the gas-phase abstraction Ir(cod)Cp + OH → Ir(cyclo[CH2CH2CHCHCH2CHCHCH])Cp + H2O, cod: 1,5-cyclooctadiene by ωB97M-V//ωB97X-D3(BJ) (remark: this method missed its lab check on transition metals' reaction enthalpies) -> Δ<sub>r</sub>H(298 K) -105.2 kJ mol⁻¹, reaction Gibbs energy Δ<sub>r</sub>G at 100 °C and 1 bar -111.7 kJ mol⁻¹, reaction Gibbs energy Δ<sub>r</sub>G at 200 °C and 1 bar -113.6 kJ mol⁻¹, reaction Gibbs energy Δ<sub>r</sub>G at 300 °C and 1 bar -115.6 kJ mol⁻¹, reaction Gibbs energy Δ<sub>r</sub>G at 400 °C and 1 bar -117.7 kJ mol⁻¹
pristine (10-10) surface of wurtzite ZnO, ordered monolayer of the thiol C11H24S (R-SH → RS* + H*, R = undecyl, H* on a surface anion), 4.47 molecules per square nanometre, with 3 in the computational cell by BEEF-vdW on rev-vdW-DF2 geometries (remark: this kind of calculation missed its lab check; such changes were mostly too negative) -> work function shift relative to the uncoated surface, from the vacuum potential step in the absence of band bending -0.71 eV
a-SiO<sub>2</sub> (free OH termination) + 5.5 HF(ads)/nm² in a rearranged geometry, removal of one surface atom as H2O(g), cell area 1.45 nm² by HSE06//r²SCAN+rVV10 (remark: not checked against measurements; a rebuilt layer, which a real surface needn't reach; an upper bound; one patch of a glass that a learned potential made) -> removal energy at the easiest site found, with any ligands taken from the surface 0.39 eV
aqueous Si-B bond cleavage of SiF<sub>3</sub>-BH<sub>3</sub>⁻ (boron-doped silicon cluster model) by HF<sub>2</sub>⁻, 3 additional explicit H₂O, etchant at 1 mol L⁻¹, associative reaction path by B3LYP-D4/C-PCM (remark: this method missed its lab check; continuum solvation is poor at so high a charge) -> G(top) − G(bottom) at 25 °C for the two points that set the ωB97M-V barrier 125.3 kJ mol⁻¹
free-standing (011)-oriented film of polar orthorhombic HfO<sub>2</sub> (Pmn21, 5 cation layers thick), hkl in the 3.4 × 5.1 × 3.8 Å cell setting, NH-for-O substitution at 2 per 43 Å² on each face by r²SCAN+rVV10 (remark: not checked against measurements; it may have no barrier to the lower form; only metastable) -> ⟨q<sub>Bader</sub>⟩ of cations in cation layer 1 (numbered from the surface that P points to) 2.58 e, ⟨q<sub>Bader</sub>⟩ of cations in cation layer 2 (numbered from the surface that P points to) 2.66 e, ⟨q<sub>Bader</sub>⟩ of cations in cation layer 3 (numbered from the surface that P points to) 2.66 e, ⟨q<sub>Bader</sub>⟩ of cations in cation layer 4 (numbered from the surface that P points to) 2.66 e, ⟨q<sub>Bader</sub>⟩ of cations in cation layer 5 (numbered from the surface that P points to) 2.56 e
Cl-covered Si(100)-p(2×1) with all dimers doubly occupied (one Cl per dimer Si), Al atom (in AlCl2; bonded to 2 Cl, and to Cl of the surface) of reacted AlMeCl2 (split into AlCl3 (with Cl from the slab, with no bond to the surface) and CH3 (on Si)), surface concentration Γ = 0.85 nm⁻² by HSE06 ΔSCF on r²SCAN+rVV10 geometries (remark: its lab check passed, but had no case like this; its calibration, in a metal, may not carry over; other products may be lower) -> Al 2p3/2 binding energy (referenced to the vacuum level of the adsorbate-free surface, calibrated to one measured line) 81.13 eV
aqueous-phase Ge–O hydrolysis of Ge(OH)F<sub>2</sub>-OSiH<sub>3</sub>, a cluster mimicking the oxide on SiGe, with H<sub>3</sub>O⁺ as the acid, 3 additional explicit H₂O, etchant at 1 mol L⁻¹, associative reaction path by ωB97M-V/C-PCM//B3LYP-D4 (remark: this method missed its lab check; probably too high, as the hydronium must stay beside the bond) -> free energy of activation ΔG<sub>act</sub> (25 °C, max. rise from reactants or any prior minimum) 65.0 kJ mol⁻¹, log10 of the per-bond transition state theory rate in s⁻¹ at 25 °C in 1 M etchant 1.4
a-InGaZnO (In:Ga:Zn = 2:1:3), H atom (neighbours Zn at 1.64 Å (which has 3 O), Zn at 1.68 Å (3 O); nearest O at 2.86 and 2.89 Å) at an O vacancy holding two H (charge 0; as two H on metals; the missing O was bonded to 1 Ga and 3 Zn; nearest metals Zn at 1.9 Å, Zn at 2.0 Å, Zn at 2.5 Å, Ga at 3.2 Å and Zn at 3.3 Å) by LAK on r²SCAN geometries (remark: such values missed their lab check, which had only other elements; a learned potential made the glass) -> ²H QCC (C_Q) 0.056 MHz, EFG asymmetry parameter η 0.72
the reaction BH3* → BH2* + H* on Ir(111) precovered with 21.3 B per nm², 1.03 nm² cell by RPBE//rev-vdW-DF2 (remark: the surface itself rearranges; the layer rearranges into a higher form than its reference, and a lower one may exist; the search may have missed a lower arrangement of the layer; the clean surface's value is doubtful) -> TS energy shift, covered minus clean surface, gas-referenced 0.56 eV
Ge, In<sub>Ge</sub>–In<sub>Ge</sub> center, total magnetic moment 1 μB for q = -1 and 0 μB for q = -2 by HISS (remark: the pair isn't bound at some charges; such values missed their lab check) -> structural relaxation energy of the q = -1 state from the atomic positions of the q = -2 state 0.17 eV, Huang–Rhys factor for lattice relaxation after the charge-state change -2 → -1, evaluated in charge state -1 11, effective phonon energy at charge -1, -1/-2 configuration coordinate 16 meV, structural relaxation energy of the q = -2 state from the atomic positions of the q = -1 state 0.18 eV, Huang–Rhys factor for lattice relaxation after the charge-state change -1 → -2, evaluated in charge state -2 10, effective phonon energy at charge -2, -1/-2 configuration coordinate 18 meV
pristine Ru(0001), surface Ru atom (bonded to 9 Ru, and to O of the adsorbate; 0.1 Å above the adsorbate-free surface's top heavy atom) beside intact adsorbed Hf(MeCp)2Me(OMe), surface concentration Γ = 0.63 nm⁻² by r²SCAN on r²SCAN+rVV10 geometries (remark: partly dissociated, with a bond stretched by over 18%; at best metastable, as a reacted form is lower) -> initial-state Bader charge of Ru (no core hole) 0.03 e, Q<sub>Bader</sub> of Ru (final state, incl. core-hole charge) -0.24 e
2H-WS2 (P63/mmc), Nb on W's site next to interstitial H, 2H polytype, at the measured lattice, charge 0, atom: S with 2 W at 2.41 Å and 1 Nb at 2.43 Å, 2.4 Å from the defect by r²SCAN -> ground-state partial charge on sulfur from Bader analysis -0.72 e, change in S Bader charge relative to the perfect crystal -0.04 e